First-principles data

Ag on Os's site in OsAl [Pm-3m] (rich limits set by the pure elements or spontaneous vacancies, ignoring other compounds) was studied in PBEsol on r2SCAN geometries (remark: not checked against measurements), where its solution energy of Ag under Os-rich conditions, relative to bulk Ag equals 0.36 eV and its solution energy of Ag under Al-rich conditions, relative to bulk Ag equals -0.35 eV.